{"compound": "Zr6CuTe2 (10-10)", "space_group": "#189", "system": "6.6 Å thin film", "method": "optB88-vdW", "workfunction [eV]": 3.79}
{"compound": "Re4Al11", "space_group": "#2", "system": "neutral C interstitial, 30 atoms per supercell", "method": "DFT-LDA", "average DOS within approximately ±0.4 eV of the Fermi level [states/eV per atom]": 0.288}